DFT results

| Crystal | Space group | Functional | Result |
|---|---|---|---|
| monoclinic Hf2ScRu4In | P2/m, no. 10 | r2SCAN | formation energy -0.65 eV/atom |
| MgIn2GeO6 | R3 | RS-DDH | calculated widest gap near the Fermi level 4.494 eV; calculated gap between filled and empty levels 4.494 eV |